Calculated properties

triclinic AlGa3O16Sm4Sr4 [P-1, triclinic], start: r²SCAN, carriers: both; G0W0 from r²SCAN, with spin-orbit coupling where it matters, at 300 K (remark: without spin-orbit coupling); density-of-states mass of the electrons by G0W0: 0.64 mₑ; density-of-states mass of the holes by G0W0: 4.43 mₑ